Computed values

ωB97M-V/SMD//B3LYP-D4 gives the first transition state in the aqueous oxidation of the Si-Si bond of Si(SiH3)F2-SiH3 (a cluster model of silicon) by H2O2 with F⁻ (3 further explicit waters, etchant at 1 mol/L, its parts already together, multistep oxidation; at this point: Si-O forms and 2 H transfers) a Si-Si Wiberg bond order (bond to the leaving group) of 0.91, an intrinsic atomic orbital charge on the central Si of 1.15 e, an intrinsic atomic orbital charge on the leaving Si of 0.32 e and a Si-O Wiberg bond order (forming bond) of 0.39.
transition-state theory on optB88-vdW//r²SCAN+rVV10 gives the reaction O-[C3H9Si]* + HfCl4 → O-HfCl3* + [C3H9Si]Cl at a full inhibitor layer of (dimethylamino)trimethylsilane (bound by SiMe3(NMe2) + H* → SiC3H9* + C2H7N; 2.7 per nm²), less one molecule per cell, on non-crystalline Al2O3 with 7.2 surface OH groups per square nanometer (10 Pa gas pressure, 1.11 nm² cell) (remark: not checked against measurements; one patch of a glass that a learned potential made; the slab has a lower form; with estimated vibrations) a log10 of the net rate per site in s⁻¹, ignoring competing reactions (150 °C) of -8.3, a log10 of the net rate per site in s⁻¹, ignoring competing reactions (250 °C) of -4.2 and a log10 of the net rate per site in s⁻¹, ignoring competing reactions (350 °C) of -1.5.
DFT-r2SCAN gives a free-standing 0.89 nm thick (110) film of Mo [Im-3m] (4 atomic layers) (remark: this method missed its lab check on elements' work functions) a work function of 4.65 eV.
RPBE + defect scattering theory gives interstitial O in Ru [P63/mmc] a residual resistivity in the dilute limit (averaged over directions) of 6.63 μΩ cm per at.%.
rev-vdW-DF2 with HSE06 band edges predicts that interstitial Mg (Mg_i) in anatase TiO2 (atoms exchanged with reservoirs of the pure elements) (remark: a lower state may be missing; not checked against measurements) has a formation energy with Fermi level in mid gap of -4.50 eV and a most stable charge with Fermi level in mid gap of 2 e.
DFT-HSE06 predicts that Al_Ga with added F near the a-Al2O3/a-InGaZnO4 interface (2.2 angstroms inside the InGaZnO4 (amorphous) from interface 1) (remark: one site in one model; shallow levels aren't counted) has a stable charge with the Fermi level at the VBM of amorphous InGaZnO4 of 1 e and a stable charge with the Fermi level at the CBM of amorphous InGaZnO4 of -1 e.
binary-encounter-Bethe (BEB) theory on Hartree-Fock orbitals with an ωB97M-V threshold gives gaseous CHFCl2 (name: dichlorofluoromethane) a peak total electron-impact ionization cross section of 8.64 Å².
r²SCAN+rVV10 predicts that the etch step (*N)2(*NH)Si(OH) + HF(g) → (*N)2SiF(OH)···*NH2 (HF adding across the Si-N back bond (to *NH), with a neighbouring group of the surface as the proton's relay) on β-Si3N4(0001) with 6.0 OH and 6.0 NH per nm² (1.50 nm² cell) (remark: the surface is metastable, as it has a lower form) has a zero-point correction to the activation barrier (from the adsorbed state) of 0.05 eV, a zero-point correction to the transition-state energy (relative to the separated reactants) of 0.12 eV, a zero-point correction to the adsorption energy before reaction of 0.07 eV and a zero-point correction to the reaction energy (from the separated reactants to the product) of 0.13 eV.
LAK on r²SCAN geometries predicts that an O atom (neighbours Zn at 1.85 Å (which has 3 O), In at 2.08 Å (6 O), In at 2.12 Å (5 O); 2.79 Å from the defect) at interstitial H (charge 0; as H on metal; nearest metals Zn at 1.7 Å, Ga at 2.0 Å, Zn at 3.3 Å, Zn at 3.7 Å and In at 3.7 Å) in low-density a-InGaZnO4 (ρ = 4.75 g/cm³) (remark: a learned potential made the glass; the structure isn't a minimum in HSE06; this form is never the stable one in HSE06) has a net s spin on the atom (in its PAW sphere) of 0.003 electrons and a net p spin on the atom (in its PAW sphere) of 0.107 electrons.
DD-RSH-CAM + a hydrogenic model with r²SCAN's band mass gives interstitial Li in diamond cubic Si [Fd-3m] (remark: a lower state may be missing; this method missed its lab check) a transition level above valence band (+1/0) of 1.06 eV and a transition level below conduction band (+1/0) of 0.03 eV. When Si (Fd-3m) is measured, the defect level below the conduction band is 0.034 eV (for Li, donor, interstitial).
HSE06 ΔSCF on r²SCAN geometries predicts that an O atom (neighbours Zn at 1.90 Å (which has 3 O), Zn at 1.90 Å (4 O), In at 2.06 Å (6 O); 3.2 Å from the defect) at an O vacancy holding one H (charge -1; as H on metal; the missing O was bonded to 1 In, 1 Ga and 1 Zn; nearest metals In at 1.7 Å, In at 2.0 Å, In at 2.3 Å, Zn at 2.3 Å and Zn at 3.7 Å) in In-Ga-Zn oxide (amorphous, 5:1:6 metal atomic ratio) (remark: not checked against measurements; a learned potential made the glass; the structure isn't a minimum in HSE06; metals trap two of the electrons, and in HSE06 such forms are almost never as stable as charge +1; without the cell's charged background, about 0.2 eV higher per unit of positive charge) has a core-level O 1s binding-energy shift (relative to its element's mean in the defect-free film) of -0.39 eV.
r²SCAN+rVV10 predicts that adsorbed SiI4 on alpha-cristobalite SiO2(101), 4.9 single SiOH/nm² (0.61 intact molecules per nm²) (remark: this method missed its lab check) has an adsorption energy (negative if bound) of -0.64 eV.